transition-state theory on optB88-vdW//r²SCAN+rVV10 gives the reaction [C6H6N]* + Ru(EtCp)2 → EtCp* + [C6H6N]Ru(EtCp) (Ru(EtCp)2 = bis(ethylcyclopentadienyl)ruthenium) at a full inhibitor layer of aniline (bound by aniline → C6H6N* + ½ H2; 5.4 per nm²), less one molecule per cell, on Cu (111), bare (A = 1.48 nm², P = 10 Pa) (remark: not checked against measurements; a higher saddle may lie on the way; a surface atom is drawn up, over an unknown barrier; an inhibitor lifts off the surface, over an unknown barrier; from a constrained structure, not a true saddle; the products lie above the transition state; with estimated vibrations) a log10 of the rate constant of the reaction from the adsorbed state in s⁻¹ (250 °C) of -19.1.
transition-state theory on rev-vdW-DF2//r²SCAN+rVV10 gives the reaction O-[C5H13O2Si]* + MoCl5 → O-MoCl4* + [C5H13O2Si]Cl* at a full inhibitor layer of trimethoxy(propyl)silane (bound by Si(nPr)(OMe)3 + H* → SiC5H13O2* + CH4O; 2.3 per nm²), less one molecule per cell, on hydroxylated monoclinic ZrO2 (-111) surface with a bridging OH density of 4.5 nm⁻² (A = 1.33 nm², P = 10 Pa) (remark: not checked against measurements; an unconfirmed saddle; other bonds change too; with estimated vibrations) a log10 of the rate constant of the reaction from the adsorbed state in s⁻¹ (400 °C) of 7.3.
transition-state theory on HSE06-D3(BJ)//r²SCAN+rVV10 gives the reaction Ge-H* + RuO4 → Ge-(RuO4·H)* on Si0.5Ge0.5(100)-(2×1), with one H on each dimer atom (1.22 nm² cell, gas at 10 Pa) (remark: r2SCAN+rVV10 missed its lab check on sticking probabilities; a lower, reacted state exists; one random arrangement of the alloy; with estimated vibrations) a log10 of the rate constant of the reaction from the adsorbed state in s⁻¹ (250 °C) of 12.1.
transition-state theory on rev-vdW-DF2//r²SCAN+rVV10 predicts that the reaction [C4H7O]* + Ru(tmm)(CO)3 → [C4H7O]Ru(tmm)(CO)2* + CO (Ru(tmm)(CO)3 = tricarbonyl(trimethylenemethane)ruthenium) at a full inhibitor layer of butanal (bound by butanal → C4H7O* + ½ H2; 6.1 per nm²) on Co (0001), bare (A = 1.47 nm², P = 10 Pa) (remark: not checked against measurements; from a constrained structure, not a true saddle; with estimated vibrations) has a log10 of the rate constant of the reaction from the adsorbed state in s⁻¹ (250 °C) of -48.8.
transition-state theory on rev-vdW-DF2//r²SCAN+rVV10 gives the reaction O-[C4H12NSi]* + MoO2Cl2 → O-MoO2Cl* + [C4H12NSi]Cl at a full inhibitor layer of bis(dimethylamino)dimethylsilane (bound by SiMe2(NMe2)2 + H* → SiC4H12N* + C2H7N; 1.7 per nm²), less one molecule per cell, on amorphous HfO2 with 6.7×10¹⁴ OH/cm² (A = 1.19 nm², P = 10 Pa) (remark: not checked against measurements; one patch of a glass that a learned potential made; with estimated vibrations) a log10 of the rate constant of the reaction from the adsorbed state in s⁻¹ (400 °C) of -0.6.
transition-state theory on rev-vdW-DF2//r²SCAN+rVV10 predicts that the reaction SiMe2(tBu)(NMe2) → SiMe2(tBu)* + NMe2* (SiMe2(tBu)(NMe2) = (tert-butyl)(dimethylamino)dimethylsilane) on W (110), bare (A = 1.13 nm², P = 10 Pa) (remark: this method missed its lab check on sticking probabilities; with estimated vibrations) has a log10 of the rate constant of the reaction from the adsorbed state in s⁻¹ (250 °C) of 4.9.
transition-state theory on rev-vdW-DF2//r²SCAN+rVV10 predicts that the reaction [C4H9S]* + HfCl4 → Cl* + [C4H9S]HfCl3 at a full inhibitor layer of butanethiol (bound by BuSH → C4H9S* + ½ H2; 5.7 per nm²), less one molecule per cell, on Ru (0001), bare (A = 1.57 nm², P = 10 Pa) (remark: not checked against measurements; from a constrained structure, not a true saddle; the top may be a constrained point on the way into the layer; with estimated vibrations) has a log10 of the rate constant of the reaction from the adsorbed state in s⁻¹ (250 °C) of -0.7.
transition-state theory on HSE06-D3(BJ)//r²SCAN+rVV10 gives the reaction O-H* + Ru(tmm)(CO)3 → O-Ru(CO)3(tmm·H)* (Ru(tmm)(CO)3 = tricarbonyl(trimethylenemethane)ruthenium) at a full inhibitor layer of 1,3-diisopropylimidazol-2-ylidene (bound by IiPr + H* → C9H17N2*; 0.7 per nm²) on methylated amorphous SiO2 (a model of SiOCH), with 2.8 Si-CH3 and 1.4 OH per nm² (1.45 nm² cell, gas at 10 Pa) (remark: not checked against measurements; one patch of a glass that a learned potential made; the slab may have a lower form; with estimated vibrations) a log10 of the rate constant of the reaction from the adsorbed state in s⁻¹ (250 °C) of -13.8.
transition-state theory on rev-vdW-DF2//r²SCAN+rVV10 predicts that the reaction Ru(chd)(CO)2* + H2 → RuH(chd)(CO)2* + H* (with that H on an atom that held the fragment) on TiN(111), with a full layer of O in the places of the next N, and H on one O in three, carrying the product of Ru(chd)(CO)3 → Ru(chd)(CO)2* + CO (A = 0.93 nm², P = 10 Pa) (remark: not checked against measurements; with estimated vibrations) has a log10 of the rate constant of the reaction from the adsorbed state in s⁻¹ (250 °C) of 4.9.
transition-state theory on rev-vdW-DF2//r²SCAN+rVV10 gives the reaction Ru(EtCp)2 → C14H17Ru* + H* (by C-H scission; Ru(EtCp)2 = bis(ethylcyclopentadienyl)ruthenium) at a full inhibitor layer of (dimethylamino)trimethylsilane (bound by SiMe3(NMe2) + H* → SiC3H9* + C2H7N; 2.5 per nm²) on disordered RuO2 on Ru(0001) with an OH density of 3.8 nm⁻² (ruthenium native-oxide model) (A = 1.57 nm², P = 10 Pa) (remark: not checked against measurements; from a constrained structure, not a true saddle; its electronic state is in doubt; one patch of a glass that a learned potential made; with estimated vibrations) a log10 of the rate constant of the reaction from the adsorbed state in s⁻¹ (250 °C) of -12.5 and a log10 of the forward rate per site in s⁻¹, ignoring the reverse reaction (250 °C) of -21.7.
transition-state theory on HSE06-D3(BJ)//r²SCAN+rVV10 gives the reaction N-H* + HfCl4 → N-HfCl3* + HCl on β-Si3N4(0001) with Cl and NH coverages of 6.0 and 6.0 nm⁻² (A = 1.50 nm², P = 10 Pa) (remark: r2SCAN+rVV10 missed its lab check on sticking probabilities; a lower path may exist; with estimated vibrations) a log10 of the rate constant of the reaction from the adsorbed state in s⁻¹ (250 °C) of -22.2.
transition-state theory on rev-vdW-DF2//r²SCAN+rVV10 predicts that the reaction MoO2Cl2 → MoOCl2* + O* at a full inhibitor layer of butanethiol (bound by BuSH → C4H9S* + ½ H2; 7.0 per nm²) on Rh (111), bare (A = 0.99 nm², P = 10 Pa) (remark: not checked against measurements; an inhibitor lifts off the surface, over an unknown barrier; from a constrained structure, not a true saddle; includes a rearrangement of the surface; its electronic state is in doubt; r2SCAN+rVV10's magnetism here may be an artefact; the inhibitors move aside, over an unknown barrier; with estimated vibrations) has a log10 of the rate constant of the reaction from the adsorbed state in s⁻¹ (400 °C) of -28.2.
transition-state theory on rev-vdW-DF2//r²SCAN+rVV10 gives the reaction [C5H4N]* + MoO2Cl2 → Cl* + [C5H4N]MoO2Cl* at a full inhibitor layer of pyridine (bound by pyridine → C5H4N* + ½ H2; 5.2 per nm²) on bare cubic TaN(100), distorted (1.54 nm² cell, gas at 10 Pa) (remark: not checked against measurements; a higher saddle may lie on the way; from a constrained structure, not a true saddle; its electronic state is in doubt; the adsorbed precursor is ionized, so this holds only at about one per cell; the ideal slab's distortion is peculiar to this cell; the reference layer relaxed to a lower form; the top is only an upper limit; the top may be a constrained point on the way into the layer; with estimated vibrations) a log10 of the rate constant of the reaction from the adsorbed state in s⁻¹ (400 °C) of -17.3.
transition-state theory on ωB97M-V//r²SCAN+rVV10 gives the reaction MoO2Br* + H2 → MoHOBr(OH)* on MoO2Br2-reacted AlN(0001) (N-H* → N-MoO2Br*, HBr byproduct) with an initial termination of NH2 on 3/4 and NH3 on 1/4 of the top Al sites (A = 1.00 nm², P = 10 Pa) (remark: not checked against measurements; the adsorbed and transition states count from slightly different forms of the surface; the polar slab has an unscreened field; the precursor's own reaction is doubtful; the reference surface relaxed to a lower form; with estimated vibrations) a log10 of the rate constant of the reaction from the adsorbed state in s⁻¹ (250 °C) of -3.9.
transition-state theory on rev-vdW-DF2//r²SCAN+rVV10 gives the reaction ZnEt2 → ZnEt* + Et* (ZnEt2 = diethylzinc) at a full inhibitor layer of butanethiol (bound by BuSH → C4H9S* + ½ H2; 5.9 per nm²), less one molecule per cell, on Mo (110), bare (A = 1.54 nm², P = 10 Pa) (remark: not checked against measurements; from a constrained structure, not a true saddle; the top may be a constrained point on the way into the layer; with estimated vibrations) a log10 of the rate constant of the reaction from the adsorbed state in s⁻¹ (250 °C) of 8.4.
transition-state theory on rev-vdW-DF2//r²SCAN+rVV10 predicts that the reaction O-[C4H12NSi]* + MoO2(acac)2 → O-MoO(acac)2(O[C4H12NSi])* (MoO2(acac)2 = bis(acetylacetonato)dioxomolybdenum) at a full inhibitor layer of bis(dimethylamino)dimethylsilane (bound by SiMe2(NMe2)2 + H* → SiC4H12N* + C2H7N; 1.8 per nm²) on amorphous Al2O3 with 7.2×10¹⁴ OH/cm² (A = 1.11 nm², P = 10 Pa) (remark: not checked against measurements; crowded by its periodic images; one patch of a glass that a learned potential made; the slab has a lower form; with estimated vibrations) has a log10 of the rate constant of the reaction from the adsorbed state in s⁻¹ (250 °C) of -14.8.